Calculated properties

compound & symmetry & method & electrons per atom (filled shells, Ba 5p) & band centre from the valence band top (filled shells, Ba 5p) [eV] & electrons per atom (filled shells, Ho 5d) & band centre from the valence band top (filled shells, Ho 5d) [eV] & electrons per atom (filled shells, Ni 3d) & band centre from the valence band top (filled shells, Ni 3d) [eV] \\
\hline
BaHo2NiO5 & Immm & r2SCAN+U & 5.9 & -11.86 & 1.3 & -3.17 & 8.2 & -2.95 \\